First-principles data

MACE-MPA-0 (machine-learned potential) run on SrNiAgGa (space group R3m) finished: shear modulus (Hill average) = 21.63 GPa, Young's modulus (Hill average) = 56.50 GPa, elastic constant C11 = 95.50 GPa, elastic constant C12 = 42.72 GPa, elastic constant C13 = 26.90 GPa, elastic constant C33 = 65.93 GPa
r²SCAN run on InAsS (space group P2₁/m, No. 11), uniaxial strain ∥ [100]: +2.4% finished: volume = 22.6 Å³ per atom
GGA-PBEsol run on InAlO3 (space group R3c) finished: volume = 10.2 Å³ per atom
GGA-PBEsol run on W₃Ta₂Ti (space group P2/m, No. 10) finished: longitudinal speed of sound in a polycrystal = 4.653 km/s, transverse speed of sound in a polycrystal = 2.252 km/s, elastic Debye temperature = 297.6 K
r²SCAN run on CdZn₃Ca₂Se₄Te₂ (space group P1, No. 1) finished: lowest optical phonon at the zone centre (negative if imaginary) = 39.11 cm⁻¹, mean electronic relative permittivity = 6.530, long-wavelength refractive index (mean over directions) = 2.555
PET-MAD-S 1.6 (machine-learned potential) run on KRb₃Cs₂At₆ (space group Cm, No. 8) finished: volume = 58.3 Å³ per atom
PET-OMAD-S+D3(BJ) (machine-learned potential) run on CuAu-ordered copper indium diselenide, (001) biaxial strain, ε = -1.5% finished: mean lattice thermal conductivity at 300 K = 4.988 W/(m K), lattice thermal conductivity across the c axis at 300 K = 5.227 W/(m K), lattice thermal conductivity along the c axis at 300 K = 4.509 W/(m K), mean lattice thermal conductivity at 300 K with a single isotope of each element = 5.037 W/(m K) [observed: unstrained CuInSe2 (I-42d): thermal conductivity = 3.7 W/(m K) (298 K), thermal conductivity = 0.086 W/(cm K), or 8.6 W/(m K) (273 K); unstrained CuInSe2 (chalcopyrite, I-42d): thermal conductivity = 3.7 W/(m K) (300 K)]
BEEF-vdW run on CdNa₂I₄ (space group I-42m, No. 121) (remark: doubtful: it relaxed to a cell whose proportions differ from the given one's by over 8%) finished: calculated smallest direct gap = 2.964 eV
GGA-PBEsol run on CaAg₄P₂ (space group R-3m, No. 166) finished: formation energy = -0.29 eV per atom
MACE-MPA-0 (machine-learned potential) run on CdZnMg₂S₄ (space group I-4, No. 82) finished: shear modulus (Hill average) = 21.32 GPa, Young's modulus (Hill average) = 57.02 GPa, elastic constant C11 = 74.73 GPa, elastic constant C12 = 49.96 GPa, elastic constant C13 = 50.17 GPa, elastic constant C33 = 75.84 GPa
HSE run on AuVNb₂ (space group P4/mmm, No. 123) (remark: doubtful: it includes the strain energy of another functional's geometry) finished: formation energy = -0.06 eV per atom
r²SCAN run on AlZn₂Mo (space group P4/mmm, No. 123), +1.5% shear deformation between [100] and [001] (remark: without LO-TO splitting) finished: highest zone-center phonon frequency = 341 cm⁻¹
DD-PBE0 run on Na₂KPOS₃ (space group Cm, No. 8), under 0.5 GPa pressure finished: calculated smallest direct gap = 5.553 eV
BEEF-vdW run on Rh₃AsP (space group I2₁2₁2₁, No. 24), (100) biaxial strain, ε = +2.4% finished: density of states within about 0.2 eV of the Fermi level = 0.535 states/eV per atom, energy relative to the unstrained cell = 14.08 meV/atom, mean in-plane stress, positive in tension = 6.228 GPa
LDA run on KB2BiO6 (space group R-3) (remark: doubtful: it includes the strain energy of another functional's geometry) finished: formation energy = -2.13 eV per atom
GGA-PBEsol run on Fe2NiSn (space group F-43m) finished: bulk modulus = 171 GPa
AM05 run on ordered Sn₀.₂₅Si₀.₇₅ (space group Cmcm, No. 63), -3% biaxial (001) strain at constant perpendicular cell length finished: density of states within about 0.2 eV of the Fermi level = 0.137 states/eV per atom
PBEsol on HSE06 bands with spin–orbit coupling run on Mg₂Ba₂P₂O (space group I4/mmm, No. 139) finished: electron mobility at 300 K (mean over directions) = 179.5 cm²/(V s), electron mobility at 300 K (in the basal plane) = 244.2 cm²/(V s), electron mobility at 300 K (along c) = 50.18 cm²/(V s), hole mobility at 300 K (mean over directions) = 43.57 cm²/(V s), hole mobility at 300 K (in the basal plane) = 59.27 cm²/(V s), hole mobility at 300 K (along c) = 12.16 cm²/(V s)
PBEsol+DMFT run on Mg3Ni2Cu (space group Cmmm) finished: largest lasting moment of a d shell in the paramagnet = 0.081 μB, largest instantaneous moment of a d shell = 0.859 μB, mass enhancement of the quasiparticles = 1.215
r²SCAN run on ScRbTe₂ (space group P6₃/mmc, No. 194), (0001) biaxial strain, ε = +1.6% (remark: without LO-TO splitting) finished: highest zone-center phonon frequency = 235 cm⁻¹
BLYP run on Ni₂VSi₂ (space group I4/mmm, No. 139) finished: formation energy = -0.23 eV per atom
HSE run on Ta2Ti2VN5 (space group P-6m2) finished: density of states within about 0.2 eV of the Fermi level = 0.362 states/eV per atom
WC run on AuBaGe₃ (space group I4mm, No. 107) (remark: doubtful: it includes the strain energy of another functional's geometry) finished: formation energy = -0.52 eV per atom
GGA-PBEsol run on ordered ZnS₀.₅Se₀.₅ (space group P-4m2, No. 115) finished: lowest optical phonon at the zone centre (negative if imaginary) = 61.09 cm⁻¹
r2SCAN+D3(BJ) run on ZnSnF6 (space group P312) finished: lowest optical phonon at the zone centre (negative if imaginary) = 121.8 cm⁻¹, mean electronic relative permittivity = 2.328, long-wavelength refractive index (mean over directions) = 1.526, birefringence (extraordinary less ordinary index) = 0.020
GGA-PBEsol run on VZrC (space group C2/m, No. 12), keeping the ZrTiC lattice finished: density of states within about 0.2 eV of the Fermi level = 0.835 states/eV per atom, Drude plasma energy (mean over directions) = 2.627 eV, resistivity times mean free path, ρλ (mean over directions) = 17.57 10⁻¹⁶ Ω m²
PET-OMAD-S (machine-learned potential) run on Al4PAs3 (space group Pm) finished: elastic Debye temperature = 386.8 K
PBEsol+DMFT run on HfRh (space group P21/m) finished: largest lasting moment of a d shell in the paramagnet = 0.039 μB, largest instantaneous moment of a d shell = 1.212 μB, mass enhancement of the quasiparticles = 1.026
optB88-vdW run on YAgS₂ (space group I4₁/amd, No. 141) finished: formation energy = -1.55 eV per atom
PET-MAD-S 1.6 (machine-learned potential) run on AlGa₂ZnBa (space group I-4m2, No. 119), +2% strain along the [001] axis, no transverse cell relaxation finished: lowest optical phonon at the zone centre (negative if imaginary) = 63.89 cm⁻¹
PET-OMAD-S (machine-learned potential) run on Au₄Ti (space group I4/m, No. 87), (110) biaxial strain, ε = +0.8% finished: energy relative to the unstrained cell = 1.191 meV/atom, mean in-plane stress, positive in tension = 1.449 GPa
r²SCAN run on Ag₂SiTeO₆ (space group R3, No. 146) finished: lowest optical phonon at the zone centre (negative if imaginary) = 79.34 cm⁻¹